Simulation summary

With PBE0-D3(BJ)//ωB97X-D3(BJ), we obtain for the oxidative addition reaction Mo(CH2CHCHCH2)2 + H2O → MoH(CH2CHCHCH2)2(OH) in the gas phase (remark: the same calculation in ωB97M-V missed its lab check on activation energies) a H(TS) − H(separated reactants) at 298 K on the triplet (S = 1) surface of 100.5 kJ mol⁻¹.
With r²SCAN-D4//ωB97X-D3(BJ), we obtain for the gas-phase ligand exchange Cu(P(CH3)3)(acac) + AlCl3 → Cu(P(CH3)3)Cl + Al(acac)Cl2 (acac: acetylacetonate) (remark: not checked against measurements; a lower saddle may exist) a ΔH‡ (298 K, singlet path, vs. separated reactants) of -160.9 kJ mol⁻¹.
With ωB97M-V//ωB97X-D3(BJ), we obtain for the gas-phase reaction Si(CH3)3(NHSi(CH3)3) + Si(NH2)(OSiH3)3 → Si(CH3)3(NH2) + Si(CH3)3(NHSi(OSiH3)3) (second reactant: a molecular model of an amino group on oxide; surface modeled: silicon oxynitride) (remark: not checked against measurements) a ΔH‡ (298 K, singlet path, vs. separated reactants) of 89.4 kJ mol⁻¹.
With ωB97M-V//ωB97X-D3(BJ), we obtain for the gas-phase reaction between YCl3 and SiCl3 yielding YCl2 and SiCl4 by abstraction (remark: this method missed its lab check on activation energies; the saddle lies below the separated products) an activation enthalpy at 298 K relative to the separated reactants on the doublet surface of -44.3 kJ mol⁻¹.
Calculations on the gas-phase protolysis MoOF4 + (CH3)2NNH2 → MoO(CH3N(CH3)NH)F3 + HF with ωB97M-V//ωB97X-D3(BJ) (remark: this method missed its lab check on activation energies; the saddle lies below the separated products) yield a ΔH‡ (298 K, singlet path, vs. separated reactants) of -27.1 kJ mol⁻¹.
With r²SCAN-D4//ωB97X-D3(BJ), we obtain for the gas-phase oxidative addition RhH(CO)3 + N2H4 → RhH(NH2)2(CO)3 (remark: the same calculation in ωB97M-V missed its lab check on activation energies; spin-contaminated) a ΔH‡ (298 K, singlet path, vs. separated reactants) of 183.3 kJ mol⁻¹.
With PBE0-D3(BJ)//ωB97X-D3(BJ), we obtain for the gas-phase protolysis NiH(tmeda)Cl + H2 → NiH2(tmeda) + HCl (tmeda: tetramethylethylenediamine) (remark: the same calculation in ωB97M-V missed its lab check on activation energies; the saddle lies below the separated products; a ground state's spin is unsure) a ΔH‡ (298 K, singlet path, vs. separated reactants) of 80.0 kJ mol⁻¹.
With PBE0-D3(BJ)//ωB97X-D3(BJ), we obtain for the protonolysis reaction WBr5 + (CH3)2NNH2 → W(CH3N(CH3)NH)Br4 + HBr in the gas phase (remark: the same calculation in ωB97M-V missed its lab check on activation energies; strong spin-orbit coupling is left out) an activation enthalpy at 298 K relative to the separated reactants on the doublet surface of -34.4 kJ mol⁻¹.